DFT results

Compound & Method & Remark & Log10 of the forward rate constant in s⁻¹ (200 °C) & Log10 of the forward rate constant in s⁻¹ (300 °C) & Log10 of the forward rate constant in s⁻¹ (400 °C) & Log10 of the backward rate constant in s⁻¹ (300 °C, per site at unit coverages) \\
\hline
dissociation of adsorbed SiH2OH into adsorbed SiH2 and OH on the (110) surface of tetragonal MoSi2, Mo/Si-terminated & harmonic transition-state theory on rev-vdW-DF2 & this method missed its lab check on barriers & 5.0 & 6.3 & 7.1 & 6.2 \\